Computed values

orthorhombic SnAg₂BaTe₄ (space group I222, #23)
functional: HSEsol
atomic volume: 33.2 Å3/atom